Task: estimate the HSE12s result for orthorhombic ZrUS2Se2 (Pmn21, No. 31) (remark: doubtful: it includes the strain energy of another functional's geometry).
Answer: mixing enthalpy with respect to Pnma USSe and Pnma ZrSSe 23.03 meV atom⁻¹